Computed values

Ta2FeCu (space group P4/mmm) by AM05 -> magnetic moment per atom 0.22 μ_B/atom
rhombohedral ScVB2O6 (space group R-3, #148) by AK13 -> magnetic moment per atom 0.20 μ_B/atom
tetragonal Mn2HgGa (space group P4/mmm, #123) by PBEsol -> magnetic moment per atom 1.39 μ_B/atom
orthorhombic Fe2PtPdNi4 (space group Pmm2, #25) by optB88-vdW+SOC -> magnetic moment per atom 1.14 μ_B/atom
orthorhombic Tl2FeSe2 (space group Ibam, #72) by LDA (remark: not the ground state) -> magnetic moment per atom 0.73 μ_B/atom
γ-MnS (space group P63mc), at 1.5 GPa by mBEEF (remark: not the ground state) -> magnetic moment per atom 2.50 μ_B/atom
EuLi4P3 (space group P4/mmm) by optPBE-vdW -> magnetic moment per atom 0.81 μ_B/atom
Co5Al (space group P-62m), +1% biaxial strain in the (0001) plane by LDA -> magnetic moment per atom 1.04 μ_B/atom
tetragonal C12H36Br2P4Tc (space group I-42m, #121), at 1 GPa by HSE06 -> magnetic moment per atom 0.02 μ_B/atom
orthorhombic Ru2Rh4CoCu (space group C222, #21) by r2SCAN -> magnetic moment per atom 0.43 μ_B/atom
cubic vanadium-gallium (space group Pm-3n, #223), with the lattice vectors of Mo3Ga by r2SCAN -> magnetic moment per atom 0.50 μ_B/atom
trigonal AgCo4Ni3 (space group P3m1, #156), biaxially strained by -0.75% in the (0001) plane by r2SCAN -> magnetic moment per atom 1.14 μ_B/atom